Calculated properties

1. SrLiBi (P-6m2): HISS+SOC (remark: without LO-TO splitting) top optical phonon 362 cm-1
2. Ta2IrAl3 (P63/mmc): SevenNet-l3i5 (machine-learned potential) shear modulus (Hill average) 58.06 GPa, Young's modulus (Hill average) 157.6 GPa, elastic constant C11 259.0 GPa, elastic constant C12 141.2 GPa, elastic constant C13 143.8 GPa, elastic constant C33 283.6 GPa
3. CSi3 (Cm): HSE06 volume 14.5 Å³/atom
4. Cu2GaZn3 (P-4m2): MACE-MPA-0 (machine-learned potential) energy of formation 0.02 eV/atom
5. B19 VPt (Pmma): r2SCAN+SOC density of states within about 0.2 eV of the Fermi level 0.959 states/eV per atom, mean Fermi velocity 3.125 10⁵ m/s
6. MoW5Co2 (P-4m2): SevenNet-0 (machine-learned potential) energy of formation -0.04 eV/atom
7. Au3NbS3Te (R3m): HSE06 volume 27.2 Å³/atom
8. CsSnTlCl6 (P312): GW (G0W0 from HSE06) theoretical smallest direct gap 4.046 eV
9. EuCuSF (P4/nmm): PBEsol+SOC largest spin moment on one atom 6.579 μB, largest orbital moment on one atom, in size 0.120 μB
10. Na2Te5 (C2/m): r2SCAN energy of formation -0.47 eV/atom
11. Nb3WSn2 (Amm2): HSE06 density of states within about 0.2 eV of the Fermi level 0.373 states/eV per atom, shear modulus (Hill average) 93.18 GPa, Young's modulus (Hill average) 239.0 GPa, Poisson's ratio (Hill average) 0.282, longitudinal speed of sound in a polycrystal 5.401 km/s, transverse speed of sound in a polycrystal 2.974 km/s
12. Ga5PAs3Sb (Imm2): PET-MAD-S 1.6+D3(BJ) (machine-learned potential) lowest optical phonon at the zone centre (negative if imaginary) 55.22 cm⁻¹, mean lattice thermal conductivity at 300 K 21.62 W/(m K), mean lattice thermal conductivity at 300 K with a single isotope of each element 22.02 W/(m K)
13. Ge3Te4 (R-3m): rVV10 lowest optical phonon at the zone centre (negative if imaginary) 18.75 cm⁻¹
14. antiperovskite Sc3CSn: LAK density of states within about 0.4 eV of the Fermi level 0.433 states/eV per atom
15. In7NAs6 (R3): r2SCAN energy of formation -0.30 eV/atom
16. MgCu2In2S5 (Cm), +1.5% biaxial strain in the (010) plane: PET-OMAD-S+D3(BJ) (machine-learned potential) (remark: without LO-TO splitting) top optical phonon 384 cm-1
17. Pt2CuAl (P4/mmm): r2SCAN elastic Debye temperature 350.0 K
18. NbPd2 (Immm), -3% biaxial strain in the (100) plane: r2SCAN volume 15.2 Å³/atom
19. Mg2ZrPd (P4/mmm): HSE06 theoretical band gap 0.00 eV
20. LaLuO3 (P63/mmc): SevenNet-0+D3(BJ) (machine-learned potential) energy of formation -3.66 eV/atom
21. HgAlSe (P-6m2): LDA volume 24.5 Å³/atom
22. La2Zr2O7 (C2/m): r2SCAN mean distance from the La site to its 6 nearest neighbours 2.424 Å
23. PtPdNi4 (F-43m): PBEsol density of states within about 0.4 eV of the Fermi level 1.692 states/eV per atom, spin polarisation near the Fermi level -53.28 %, largest spin moment on one atom 0.693 μB
24. HfV2Rh9 (P-3m1), -0.8% biaxial strain in the (0001) plane: MACE-MPA-0 (machine-learned potential) lowest optical phonon at the zone centre (negative if imaginary) 84.05 cm⁻¹